formula & space group & system & functional & remark & result & observed \\
\hline
TiNiPtAl & F-43m & at 8 GPa & SCAN & - & computed band-gap energy 0.00 eV & - \\
Au$_5$Pt & C2/m & P = 4 GPa & r2SCAN & - & computed band-gap energy 0.00 eV & - \\
Fr2Ga2P2O & C2/m & - & PBEsol & - & electron effective mass m* 0.28 m_0 & - \\
Hf2Nb2CN3 & P-3m1 & - & r2SCAN & - & bulk resistivity at room temperature 51.4 μΩ cm & - \\
Zn$_3$Ag$_2$Sc$_3$ & P$\bar{6}$2m & - & r2SCAN & - & atomic volume 19.0 A^3/atom & - \\
Ba3SrBi2O & Immm & - & PBEsol+D3 & - & atomic volume 34.0 A^3/atom & - \\
AcBr$_2$I & Cmcm & +3% [010] uniaxial strain & M11-L & - & computed E$_g$^dir 3.268 eV & - \\
HfFe$_4$Si$_3$ & P4/mmm & biaxially strained by -1% in the (001) plane & r2SCAN & - & minimum optical phonon frequency ω$_{min}$ at the Γ point (imaginary modes negative) 182.4 cm-1 & - \\
Ga$_4$InPAs$_4$ & R3m & - & PBEsol & - & atomic volume 23.2 A^3/atom & - \\
AlSe & Pnnm & - & PBEsol & - & formation energy from the elements -0.59 eV/atom & - \\
ZrRh2Pd & P4/mmm & on the lattice of TiRh2Pd & r2SCAN & - & electronic DOS in a window of about ±0.2 eV centered on the Fermi energy 0.802 states/eV per atom; average Fermi velocity 4.301 10⁵ m/s; free-carrier plasma energy averaged over all directions 5.882 eV; basal-plane Drude plasma energy ħω_p 5.954 eV; unscreened plasma frequency along c 5.735 eV; direction-averaged resistivity scaling figure of merit (ρ$_{0λ}$) 7.592 10⁻¹⁶ Ω m² & - \\
cubic FeBaO$_3$ & - & P = 6 GPa & HSE06 & - & computed band-gap energy 0.00 eV & - \\
Al$_4$InAs$_4$Sb & I$\bar{4}$m2 & - & MS-PBEl & - & formation energy from the elements -0.40 eV/atom & - \\
V$_2$TiBaO$_8$ & P$\bar{3}$m1 & - & MS0 & - & electron effective mass m* 1.09 m_0 & - \\
Ba2AuP & Fm-3m & - & PBEsol & doubtful & static dielectric constant ε$_0$ 38.0 & - \\
AgMoFr$_2$I$_6$ & Fm$\bar{3}$m & - & r2SCAN & - & computed band-gap energy 0.85 eV & - \\
Al$_2$GaInN$_4$ & I$\bar{4}$2m & biaxially strained by +2.4% in the (001) plane & WC & - & computed band-gap energy 1.81 eV & - \\
Hf4SeS & Amm2 & - & PBEsol & - & atomic volume 19.6 A^3/atom & - \\
CaO$_2$ & Pa$\bar{3}$ & - & r2SCAN & - & formation energy from the elements -2.09 eV/atom & CaO2 (I4/mmm): formation enthalpy = -661 kJ/mol (298 K) \\
Sc$_3$S$_4$ & C2/m & - & r2SCAN & - & average nearest-neighbor distance around Sc (CN = 6) 2.588 angstrom & - \\
NiRh$_2$LiC & P4/mmm & - & MS1 & - & electronic DOS in a window of about ±0.2 eV centered on the Fermi energy 0.755 states/eV per atom & - \\
Al$_2$Ga$_2$InP$_5$ & R3m & - & PBEsol & - & electron effective mass m* 0.38 m_0 & - \\
B1 YP & - & - & LDA & - & polycrystalline Poisson's ratio ν (Hill average) 0.224; longitudinal sound velocity v$_l$ (polycrystalline) 6.290 km s⁻¹; speed of sound (shear waves, polycrystal) 3.749 km s⁻¹; Debye temperature Θ$_D$ from the average sound velocity 444.2 K & - \\
Pb$_4$SrSeS$_4$ & Imm2 & - & HSE06 & - & computed band-gap energy 1.46 eV & - \\
V$_2$ZrHfGe$_2$ & I4mm & at the lattice parameters of HfZrNb$_2$Ge$_2$ & HISS & - & computed band-gap energy 0.00 eV & - \\
zinc-blende SiGe & - & +2.25% [110] uniaxial strain & GFN1-xTB (tight binding) & - & atomic volume 23.4 A^3/atom & - \\
GaInPAs & Pmm2 & -2.4% [001] uniaxial strain & vdW-DF-C09 & - & atomic volume 24.4 A^3/atom & - \\
GaLiI$_4$ & I$\bar{4}$ & - & HSE06 & - & computed band-gap energy 3.74 eV & - \\
InGaNAs & Pmn2$_1$ & biaxially strained by -2% in the (001) plane & PBEsol & - & electronic DOS in a window of about ±0.2 eV centered on the Fermi energy 0.032 states/eV per atom; E$_{strain}$ 5.847 meV atom⁻¹; mean in-plane normal stress in the tension-positive convention -2.543 GPa & - \\
Sc3In3AlN7 & R3m & - & PBEsol & without LO-TO splitting & highest optical phonon frequency at Γ 638 cm-1 & - \\
AlGaS2Te & Cc & - & WC & - & enthalpy of mixing ΔH$_{mix}$ from the I41md end members Ga$_2$S$_2$Te and Al$_2$S$_2$Te -0.046 meV atom⁻¹ & - \\
AgCu$_3$ & I4/mmm & - & HSE06 & without LO-TO splitting & highest optical phonon frequency at Γ 206 cm-1 & - \\